Computed values

When PdPt14Sn (Amm2) is calculated with r2SCAN, the DOS(E_F) (with SOC) is 1.35 per eV per atom. When Sr2MgAu3As4 (P-4m2) is calculated with r2SCAN, the DOS(E_F) (with SOC) is 0.15 per eV per atom.